DFT results

compound; case; method; remark; molybdenum 3d5/2 electron binding energy below the Fermi level after calibration against a single experimental peak [eV]; XPS chemical shift of Mo 3d5/2 from the substrate component [eV]; initial-state term of ΔE_B(Mo 3d5/2) relative to the substrate line [eV]; final-state component of the Mo 3d5/2 CLS (referenced to the substrate line) [eV]
Mo(110)-(2×1) with 0.5 ML of O in threefold hollow sites; "surface Mo atom (bonded to 2 O and 10 Mo, and to Cl of the adsorbate; 1.1 Å below the adsorbate-free surface's top heavy atom) beside reacted HCl (split into Cl (on Mo) and H (on Mo)), coverage 0.89 per nm²"; r2SCAN ΔSCF on r2SCAN+rVV10 geometries; other products may be lower; 228.34; 0.45; 0.57; -0.12